DFT results

ScCl3, sheet; DFT-LDA; calculated energy band gap: 3.8 eV
MgCd₃S₃Se (R3m); HSEsol; calculated energy band gap: 2.4 eV